Calculated properties

We ran r2SCAN+rVV10 on the ligand transfer F* + Al(NMe2)3 → NMe2* + AlF(NMe2)2, which hands NMe2 to a top Zn atom (originally bonded to 4 F and 1 O) on F-terminated wurtzite ZnO(10-10) with 11.9 F/nm² (1.34 nm² cell) (remark: the surface is metastable, as it has a lower form) and found that its zero-point energy correction to the reaction energy, from separated reactants to separated products is -0.01 eV.
When the reaction Cu(Me-amd)* → Cu* + Me-amd* on Al/Cu-terminated η2-CuAl(001) (axes b < c < a) (Me-amd: N,N'-dimethylacetamidinate) is calculated with rev-vdW-DF2 (remark: this method puts whole depositions too far uphill), the reaction energy E_rxn, non-interacting separate adsorbates is -0.32 eV.
We ran r²SCAN on a Ge dangling bond (backed by two Si and one Ge) with added SH near the interface of SiO2 on relaxed Si0.25Ge0.75(001) (1.4 Å into the Si0.25Ge0.75 from interface 1) (remark: one site in one model; shallow levels aren't counted; a lower structure may be missing; its depth differs with its charge) and found that its thermodynamically stable charge state for all Fermi levels in the Si0.25Ge0.75 gap is 0.00 e.
When the N–B complex (N(O)–B(Mg)) in MgO (magnesium oxide) (charge -2, C4v symmetry, atom: the defect's B, with 1 N, 4 O and 7 Mg as neighbours) is calculated with r²SCAN, the Einstein wavenumber ν̃_E in the stiffest direction with the remaining atoms held fixed is 1007 cm⁻¹, the middle principal Einstein frequency of the atom with the rest of the lattice held fixed is 475 cm⁻¹ and the single-atom vibrational frequency in the softest direction with all other atoms frozen is 473 cm⁻¹.
We ran transition-state theory on r2SCAN+rVV10 on the reaction P(SiH3)3(g) → P(SiH3)2* + SiH3* (dissociative adsorption) at the two atoms of one dimer (bare Ge and bare Ge) on otherwise H-covered Ge(001)-2×1 (2.56 nm² cell) (remark: this method missed its lab check on barriers) and found that its log10 of the rate constant in s⁻¹ from the adsorbed state at 300 °C is 8.1, its log10 of the rate constant in s⁻¹ from the adsorbed state at 400 °C is 8.7 and its log10 of the rate constant in s⁻¹ from the adsorbed state at 500 °C is 9.2.
We ran r2SCAN+rVV10//rev-vdW-DF2 on the reaction Zr(N(CH3)2)* → Zr(CH3NCH2)* + H* on Al-terminated D023-ZrAl3(110) (remark: the same calculation in rev-vdW-DF2 missed its lab check; the barrier may be too low, as DFT didn't follow the whole path) and found that its activation energy (E_a) relative to the adsorbed reactant state is 0.76 eV.
We ran transition-state theory on RPBE//r2SCAN+rVV10 on the etch step (*O)Si(OH)3 + H2O(g) → *OH + Si(OH)4(g) (H2O breaking the last Si-O back bond; once the site has reacted with 2 H2O) on α-cristobalite SiO2(101) with 4.9 NH2 per nm² (1.63 nm² cell) (remark: r2SCAN+rVV10 missed its lab check on barriers; a lower path may exist; the surface is metastable, as it has a lower form) and found that its log base 10 of the number of barrier crossings per second per open site from the gas at 25 °C and 1 Torr is -24.9, its log base 10 of the number of barrier crossings per second per open site from the gas at 250 °C and 1 Torr is -13.9 and its log base 10 of the number of barrier crossings per second per open site from the gas at 600 °C and 1 Torr is -7.9.
We ran r2SCAN+rVV10 on the band of the Al-Mo stretch of Mo bonded to four Al and four Cl (mixed with the motion of the slab's own bonds; Al-Cl stretch of Cl bonded to Al and Mo; one mode per cell) at the reacting site after the step MoCl5 → MoCl4* + Cl* on pristine Al(111) slab (1.1 nm² cell) (remark: not checked against measurements; the product may have lower forms) and found that its out-of-plane IR intensity per cell is 1.3 km/mol.
When interstitial Ag in ScAl7N8 [Cm] (an ordered alloy) is calculated with HSE06 (remark: a lower state may be missing; this method missed its lab check), the lowest stable net charge is -1 e.
We ran DD-r2SCAN on the Ti–Sc complex (Ti(Al)–Sc(Al)) in AlN (aluminum nitride) (in its lowest form at each charge) (remark: not checked against measurements) and found that its lowest eigenvalue of the elastic dipole tensor in charge state 0 (positive for lattice expansion) is 8.6 eV, its P_2 (q = 0), elastic dipole tensor eigenvalue with P_1 ≤ P_2 ≤ P_3 (positive for expansion) is 19.5 eV and its maximum eigenvalue of the elastic dipole tensor P_ij for q = 0 (positive = expansive) is 21.4 eV.
We ran r2SCAN ΔSCF on an O atom (neighbours Ga at 1.86 Å (which has 4 O), Ga at 1.96 Å (4 O), Zn at 2.06 Å (5 O), Ga at 2.13 Å (6 O); 2.61 Å from the defect) at an O vacancy holding one H (charge +1; as H on metal; the missing O was bonded to 3 Ga; nearest metals Ga at 1.8 Å, Ga at 2.1 Å, Ga at 2.9 Å, Ga at 3.1 Å and Ga at 3.7 Å) in amorphous gallium zinc oxide with an atomic Ga:Zn ratio of 5:1 (remark: not checked against measurements; a learned potential made the glass; includes a lasting rearrangement of the glass; without the cell's charged background, about 0.2 eV higher per unit of positive charge) and found that its core-electron binding energy shift ΔCEBE of O 1s from the O mean in the defect-free film is 0.45 eV.
When substitutional Br on the O site (Br(O)) in beta-gallium oxide (charge +1, on the O site with 3 Ga at 1.84 to 1.94 Å, atom: O with 4 Ga at 1.89 to 2.08 Å, 3.0 Å from the defect) is calculated with r2SCAN ΔSCF (remark: such values missed their lab check), the O 1s BE shift referenced to the same crystallographic site in the pristine host is 0.50 eV, the ΔE_B(O 1s) relative to the perfect-crystal O site average is 0.60 eV, the initial-state O 1s binding-energy shift with respect to the corresponding site in the pristine crystal is 0.61 eV and the final-state term of the O 1s CLS (referenced to the equivalent site in the defect-free bulk) is -0.11 eV.
We ran r²SCAN on a Ge dangling-bond site (backing atoms Ge, Ge, O) with incorporated chlorine in the vicinity of the interface of Al2O3 with (001)-oriented Ge (0.2 Å into the Ge from interface 2, the lower (001) face of Ge against Al2O3) (remark: one site in one model; the site was built around H, so may be tight; a lower structure may be missing; not checked against measurements) and found that its E_bind of Cl (isolated-atom reference, positive = stable against loss of the atom), same charge 0 with and without the atom is 2.05 eV, its E_bind of Cl (isolated-atom reference, positive = stable against loss of the atom), same charge -1 with and without the atom is 1.41 eV, its E_b vs. free Cl atom (E_F = E_V of Ge, positive if bound) is 1.99 eV, its energy gained on binding a free chlorine atom when the Fermi level lies at germanium mid-gap is 1.86 eV and its E_bind (isolated Cl atom reference, E_F = E_CBM(Ge), > 0 if bound) is 1.73 eV.
When an In atom (neighbours O at 2.02, 2.05, 2.07 and 2.16 Å; nearest metal Zn at 2.84 Å; 2.59 Å from the defect) at an O vacancy (charge +2; the missing O was bonded to 3 In and 1 Zn; nearest metals In at 2.5 Å, In at 2.6 Å, Zn at 2.7 Å, In at 2.9 Å and In at 3.4 Å) in a-In–Ga–Zn–O with cation ratio In:Ga:Zn = 3:1:1 is calculated with HSE06 on r2SCAN geometries (remark: such values missed their lab check, which had only other elements; a learned potential made the glass; the sign means little, as η is near 1), the ¹¹⁵In C_Q is -266 MHz and the η_Q is 0.91.
We ran HSE06 on F occupying the oxygen site in a-InGaZnO4 cooled from the melt at 3 K/ps (at an O site originally bonded to Ga at 1.82 Å, Zn at 1.91 Å, In at 2.07 Å, Fermi level at the conduction band minimum, against ½F2 and ½O2) (remark: a learned potential made the glass; not checked against measurements; one site in one model) and found that its formation energy of the defect in the +1 charge state is -0.21 eV.
We ran r2SCAN+rVV10 on one Cl2 molecule in P-doped amorphous SiO2 (PSG) with eight Si atoms for every P atom (simulation cell Si32P4O74) (at one cell's bottleneck, in a ring of 9 Si, 1 P and 10 O atoms, centred 2.17 Å from the nearest atom of the undisturbed glass, closest contact Cl to O 2.72 Å) (remark: the glass is a bond-switching model) and found that its diffusion jump length λ is 1.9 Å, its maximum net displacement of a glass atom in the jump over the barrier is 1.1 Å, its diffusion barrier of that individual hop from its less stable site, with coarser settings is 0.25 eV and its single-hop migration barrier from the deeper site (coarser settings) is 0.46 eV.
When aqueous acid attack by H3O⁺ on cluster-modeled SiO2 (SiF3-OSiH3) with hydrolytic Si-O bond rupture (6 further explicit waters, etchant at 1 mol/L, associative path) is calculated with LC-ωPBE-D3(BJ)/SMD//B3LYP-D4 (remark: this method missed its lab check; the change with temperature is unreliable; rough, as its top isn't a saddle; probably too high, as the hydronium must stay beside the bond), the lg(k/s⁻¹) per bond from Eyring theory at 80 °C and c(etchant) = 1 mol/L is 4.7 and the lg(k/s⁻¹) per bond from Eyring theory at 160 °C and c(etchant) = 1 mol/L is 4.4.
We ran r2SCAN (VASP) on Au on Ag's site at the coherent twin boundary on (111) in Ag [Fm-3m] and found that its V_rel (far from the fault) is -5.0 Å^3.
We ran r²SCAN on a Si vacancy with added H near the interface of Si3N4 on Si(001) (3.8 Å into the Si from interface 1) (remark: one site in one model; the passivant doesn't stay bonded at the defect; includes a wider rearrangement of the stack; the same calculation in HSE06 missed its lab check) and found that its defect level (+1/0) above E_V of silicon is 0.38 eV.
When Si2Cl6 on the Si-terminated CoSi2(111) surface with a precoverage of 3.4 Cp per nm² (1.49 nm² cell) is calculated with rev-vdW-DF2 (remark: this method missed its lab check on clean surfaces; the search may have missed a lower arrangement of the layer; the clean surface's cell may differ in width), the adsorption energy penalty vs. the clean surface (positive = weaker binding) is -0.06 eV.
When Si(CH3)2[N(CH3)2]2 adsorbed on the bare (111) surface of Pd (coverage 0.95 per nm², intact) is calculated with rev-vdW-DF2 (remark: the same calculation in r2SCAN+rVV10 missed its lab check), the ΔE_ads (negative means binding) is -1.53 eV.
When the etch step (*Si)3SiCl + Cl(g) → (*Si)2SiCl2 + *Si• (Cl• breaking the Si-Si back bond) on (111) surface of silicon with one Cl atop every top-layer Si atom (1.15 nm² cell) is calculated with RPBE//r2SCAN+rVV10 (remark: r2SCAN+rVV10 missed its lab check on barriers; its electronic state is in doubt; semilocal DFT tends to lower or remove radicals' barriers; the etchant has already bound at the start; the saddle may be that of another motion), the intrinsic activation energy (relative to the adsorbed reactant) is 0.53 eV.
We ran HSE06 on V_O with added H near the a-HfO2/a-Al2O3 interface (1.9 Å into the amorphous HfO2 from interface 1) (remark: one site in one model; the passivant doesn't stay bonded at the defect; a nearby site is lower; a lower state of another sort isn't counted; includes a wider rearrangement of the stack; this method missed its lab check) and found that its thermodynamic charge-state transition energy (+3/+1) measured from the valence band top of amorphous HfO2 is 2.86 eV.
We ran HSE06 ΔSCF on r2SCAN geometries on an O atom (of a hydroxyl; neighbours Zn at 2.18 Å (which has 5 O), In at 2.24 Å (5 O), In at 2.25 Å (5 O); H at 0.986 Å; 0.99 Å from the defect) at interstitial H (charge +1; as a hydroxyl; nearest metals Zn at 2.3 Å, Zn at 2.3 Å, Zn at 2.6 Å, In at 2.6 Å and In at 2.8 Å) in amorphous In-Zn oxide (In:Zn = 1:1) (remark: a learned potential made the glass; without the cell's charged background, about 0.2 eV higher per unit of positive charge) and found that its core-electron binding energy shift ΔCEBE of O 1s from the O mean in the defect-free film is 1.22 eV.